Computed values

Rb$_{4}$OCl$_{2}$ (space group I4/mmm)
functional: GGA-PBEsol
remark: without LO-TO splitting
highest-frequency Γ mode without LO–TO splitting: 252 1/cm

beta-AgMgSb (space group P4/nmm)
functional: HSE06
remark: without LO-TO splitting
highest-frequency Γ mode without LO–TO splitting: 211 1/cm